DFT results

formula, space group, case, theory, remark, result
Ba2InTe5Y, Cmc2_1, hole carriers, HSE06+SOC, -, Seebeck coefficient at 900 K (doping 1e+18 per cm³) 611 μV/K; Seebeck coefficient at 900 K (doping 1e+19 per cm³) 420 μV/K; Seebeck coefficient at 900 K (doping 1e+20 per cm³) 229 μV/K; Seebeck coefficient at 900 K (doping 1e+21 per cm³) 70 μV/K
Al2Sn2Sr3, Immm, hole carriers, r2SCAN+SOC, "The undoped crystal's own electrons and holes change the coefficient by 10 μV/K or more up to 10²¹ per cm³ at 300 K, up to 10²¹ at 600 K and up to 10²¹ at 900 K, and the second set's often at heavier doping and lower temperature too. Those values, of which some even have their sign reversed, hang on the overlap, and on giving electrons and holes the same relaxation time. r2SCAN can close a real gap. HSE06 gives these bands no gap", Seebeck coefficient at 900 K (doping 1e+18 per cm³) -10 μV/K; Seebeck coefficient at 900 K (doping 1e+19 per cm³) -10 μV/K; Seebeck coefficient at 900 K (doping 1e+20 per cm³) -10 μV/K; Seebeck coefficient at 900 K (doping 1e+21 per cm³) -14 μV/K
rock-salt LaP, -, n-type carriers, HSE06+SOC, -, Seebeck coefficient at 900 K (doping 1e+18 per cm³) -62 μV/K; Seebeck coefficient at 900 K (doping 1e+19 per cm³) -84 μV/K; Seebeck coefficient at 900 K (doping 1e+20 per cm³) -143 μV/K
AuSnY, P6_3mc, n-type carriers, HSE06+SOC, -, Seebeck coefficient at 900 K (doping 1e+18 per cm³) -20 μV/K; Seebeck coefficient at 900 K (doping 1e+19 per cm³) -20 μV/K; Seebeck coefficient at 900 K (doping 1e+20 per cm³) -27 μV/K; Seebeck coefficient at 900 K (doping 1e+21 per cm³) -56 μV/K
S2Sb, C2/m, hole carriers, r2SCAN+SOC, "The undoped crystal's own electrons and holes change the coefficient by 10 μV/K or more up to 10¹⁹ per cm³ at 900 K, and the second set's often at heavier doping and lower temperature too. Those values hang on the gap, and on giving electrons and holes the same relaxation time. r2SCAN usually makes a gap too narrow. HSE06 gives these bands a gap of 1.34 eV", Seebeck coefficient at 900 K (doping 1e+18 per cm³) 208 μV/K; Seebeck coefficient at 900 K (doping 1e+19 per cm³) 558 μV/K; Seebeck coefficient at 900 K (doping 1e+20 per cm³) 376 μV/K; Seebeck coefficient at 900 K (doping 1e+21 per cm³) 184 μV/K
1T-ZrSe2, P-3m1, electrons, r2SCAN+SOC, "The undoped crystal's own electrons and holes change the coefficient by 10 μV/K or more up to 10¹⁹ per cm³ at 600 K and up to 10¹⁹ at 900 K, and the second set's often at heavier doping and lower temperature too. Those values hang on the gap, and on giving electrons and holes the same relaxation time. r2SCAN usually makes a gap too narrow. HSE06 gives these bands a gap of 0.80 eV", Seebeck coefficient at 900 K (doping 1e+18 per cm³) -34 μV/K; Seebeck coefficient at 900 K (doping 1e+19 per cm³) -209 μV/K; Seebeck coefficient at 900 K (doping 1e+20 per cm³) -330 μV/K; Seebeck coefficient at 900 K (doping 1e+21 per cm³) -161 μV/K
berlinite (AlO4P), P3_121, hole carriers, r2SCAN+SOC, "The holes are so heavy that they may hop rather than move in bands, which the calculation assumes", Seebeck coefficient at 900 K (doping 1e+18 per cm³) 877 μV/K; Seebeck coefficient at 900 K (doping 1e+19 per cm³) 679 μV/K; Seebeck coefficient at 900 K (doping 1e+20 per cm³) 480 μV/K; Seebeck coefficient at 900 K (doping 1e+21 per cm³) 283 μV/K
InSe3, P1, hole carriers, HSE06+SOC, -, Seebeck coefficient at 900 K (doping 1e+18 per cm³) 710 μV/K; Seebeck coefficient at 900 K (doping 1e+19 per cm³) 516 μV/K; Seebeck coefficient at 900 K (doping 1e+20 per cm³) 318 μV/K; Seebeck coefficient at 900 K (doping 1e+21 per cm³) 119 μV/K